Formula  Space group  Case  Functional  Result
Ca2VO4  I-42d  spins ferromagnetic  HSE06  strong-absorption edge at α = 10 × 10⁴ cm⁻¹ 6.325 eV; reflectance at 589 nm 8.545 %; n(589 nm) 1.826; optical constant k at λ = 589 nm 0.000; n(193 nm) 2.340; optical constant k at λ = 193 nm 0.211
Yb2H3Br  P-3m1  -  SevenNet-0 (machine-learned potential)  lowest zone-center optical phonon frequency (negative if imaginary) 68.47 cm-1
MgZnHg4Se6  Cm  -  r2SCANh  calculated minimum direct band gap 0.751 eV
tetragonal Ni₅In₂Pb  I4/mmm  -  r2SCAN  density 10.52 g cm⁻³; average nearest-neighbor distance ⟨d_NN⟩ 2.658 angstrom; lattice constant a 6.290 angstrom; lattice parameter c 5.827 angstrom; avg. NN distance at the Pb site (14 neighbors) 2.834 angstrom